Simulation summary

| compound | space group | case | theory | remark | result |
|---|---|---|---|---|---|
| gaseous InMe(OMe) | - | name: methoxo(methyl)indium | binary-encounter-Bethe (BEB) theory on Hartree-Fock orbitals with an ωB97M-V threshold | not checked against measurements | peak total electron-impact ionization cross section 11.6 Å²; electron energy at the peak of the ionization cross section 79 eV |
| ZrPtGa | P-62c | r2SCAN structure | PBEsol + Boltzmann transport with a constant mean free path | the same calculation in r2SCAN missed its lab check; so anisotropic that a polycrystal's value can lie far from the mean | apparent carrier density from the size of the mean Hall coefficient at 295 K 0.949 ×10²² cm⁻³; Hall mobility at 295 K per nm of mean free path 1.80 cm²/(V s) |
| beta-Si3N4 (0001) with 6.0 OH and 6.0 NH groups per nm² | - | reaction O-H* + HfCl4 → O-HfCl3* + HCl at a full inhibitor layer of bis(dimethylamino)dimethylsilane (bound by SiMe2(NMe2)2 + H* → SiC4H12N* + C2H7N; 2.0 per nm²), less one molecule per cell,, A = 1.50 nm² per cell | optB88-vdW//r2SCAN+rVV10 | not checked against measurements; from a constrained structure, not a true saddle; the slab has a lower form | transition-state energy (relative to the separated reactants) -0.35 eV; activation barrier (from the adsorbed state) 1.40 eV; shift of the transition-state energy by the inhibitor (inhibited less uninhibited surface, each at its best site) -0.42 eV |
| an As dangling bond (backed by one Al, one Ga and one In) near the interface of Al2O3 on As-terminated In0.5Ga0.5As(001) | - | 1.0 Å into the In0.5Ga0.5As from interface 2, the lower As-terminated (001) face of In0.5Ga0.5As against Al2O3, total charge 0, reaction: As-H + HF → As-F + H2 | RPBE | one path at one site in one model; an end point may not be fully relaxed; more than one step, with one saddle converged; the path dips below its start; not checked against measurements | forward barrier 0.88 eV |
| CHCHC(CHC)CHC adsorbate on Co(0001) | - | - | rev-vdW-DF2 | this method missed its lab check | formation energy (against CH4(g) and H2(g)) 7.70 eV |
| low-density a-InGaZnO4 model with ρ = 5.24 g·cm⁻³ | - | O atom (neighbours Ga at 1.81 Å (which has 4 O), Zn at 1.99 Å (3 O), In at 2.11 Å (5 O); 3.18 Å from the defect) at an O vacancy holding one H (charge 0; as H on metal; the missing O was bonded to 1 Ga and 2 Zn; nearest metals Ga at 1.7 Å, Zn at 1.8 Å, Zn at 1.8 Å, In at 3.1 Å and Zn at 3.5 Å) | LAK on r2SCAN geometries | a learned potential made the glass; it may ionize in a larger cell; this form is never the stable one in HSE06 | net s spin on the atom (in its PAW sphere) 0.007 electrons; net p spin on the atom (in its PAW sphere) 0.044 electrons |
| Ru | P63/mmc, no. 194 | sheared along [1-100] on (0001), cell otherwise free to relax | r²SCAN | - | volume change (at 1.4% shear strain) 0.0 %; volume change (at 3.5% shear strain) 0.1 %; volume change (at 7% shear strain) 0.3 %; volume change (at 10.5% shear strain) 0.6 %; volume change (at 12.2% shear strain) 0.8 %; volume change (at 14% shear strain) 1.0 % |
| wurtzite AlN | P63mc, no. 186 | Ge incorporated on the N sublattice (Ge_N), charge 0, spin 1/2, about C1 symmetry, nucleus: N with 4 Al at 1.88 to 1.91 Å, 3.14 Å from the atom with the most spin, mean of 2 alike | HSE | - | principal ¹⁴N hyperfine value (smallest in size) 9.45 MHz; principal ¹⁴N hyperfine value (middle in size) 9.50 MHz; principal ¹⁴N hyperfine value (largest in size) 20.5 MHz; core-polarization part of the isotropic ¹⁴N hyperfine coupling -3.50 MHz |
| reactant complex of the gas-phase reaction Si(CH3)3(N(CH3)2) + Si(NH2)(OSiH3)3 → Si(CH3)3(NHSi(OSiH3)3) + HN(CH3)2 | - | singlet; second reactant: a molecular model of an amino group on oxide; surface modeled: silicon oxynitride | r2SCAN-D4//ωB97X-D3(BJ) | not checked against measurements | enthalpy at 298 K relative to the separated reactants -32.0 kJ/mol |
| clean NiSi(010) slab (Miller indices referred to the Pnma cell with b shortest) | - | Cl atom (bonded to Ta; Cl-Ta 2.35 Å) of intact adsorbed TaCl5, surface coverage 0.89 nm⁻² | RPBE ΔSCF on r2SCAN+rVV10 geometries | not checked against measurements; the thin slab distorts; the surface is metastable, as it has a lower form; at best metastable, as a reacted form is lower; a charge-transfer final state, so the main line may lie higher | core-level Cl 2p3/2 binding-energy shift (relative to Cl bonded to Ta in gaseous TaCl5, 2.27 Å from its heavy neighbour, after adding the adsorbate-free surface's work function) -3.44 eV |
| slab model of the orthorhombic Pca21 HfO2 (111) surface (free-standing, 3 cation layers) | - | polar axis ∥ c, adsorbate-free | r2SCAN+rVV10 | not checked against measurements; includes the effect of the field from its faces' net charge | excess stress per face along the cell's 7.11 Å edge (positive if tensile) 3.62 N/m; excess stress per face perpendicular to the cell's 7.11 Å edge (positive if tensile) 3.11 N/m; magnitude of the shear excess stress per face along the cell's 7.11 Å edge 0.22 N/m |
| a 4-atom Cu cluster on bare Si(100), with buckled dimers (p(2×2)) | - | lowest form found, unreacted with the surface | r2SCAN+rVV10 | this method missed its lab check | binding energy per atom against isolated adatoms (positive if bound) 0.28 eV; energy per atom relative to the bulk metal 0.42 eV; binding energy per atom against free atoms (positive if bound) 3.72 eV; energy to split into adsorbed clusters of 2 and 2 atoms 0.73 eV |
| inward diffusion of S at the Si-terminated C54-TiSi2(111) surface | - | axes a < b < c, 1.5 S atoms/nm², from its most stable site on the surface to that up to 2.15 Å deep | rev-vdW-DF2 | not checked against measurements; the clean surface is partly reconstructed; the saddle leads to a state with a displaced host atom | rate prefactor (300 °C) 2.9e+12 s⁻¹ |
| solid C2H8GeO (SMILES CO[CH2][GeH3]) | - | molecular crystal, space group Pna21, 8 formula units per primitive cell, hypothetical packing copied from the Si analogue | rev-vdW-DF2 | - | mean Ge-C bond length 1.968 Å; shortest intermolecular Ge-H contact 2.99 Å; shortest intermolecular Ge-Ge contact 4.33 Å; shortest intermolecular Ge-C contact 3.82 Å |
| Cu adatom on a free-standing InSe monolayer containing a single top-layer Se vacancy | - | at its adsorption site for approach from above | r2SCAN+rVV10 | this method missed its lab check | height above the sheet's mid-plane 2.44 Å |
| hafnon (HfSiO4) | - | H–H complex (H_i–H_i), charge 0, C2 symmetry, local vibrational mode: the 2nd highest of 2, mainly a rattling of the whole H2 molecule | r²SCAN | - | harmonic wavenumber 1203 cm-1 |